Computed values

GaNbTi2 (space group Cmcm) by r2SCAN (remark: metallic, and in good metals electrons carry most of the heat) → Pugh's ratio B/G 2.16, longitudinal speed of sound 5.85 km s⁻¹, transverse wave speed c_T 3.13 km s⁻¹, Debye velocity 3.50 km s⁻¹, T_D 410 K, minimum phonon thermal conductivity 1.0 W m-1 K-1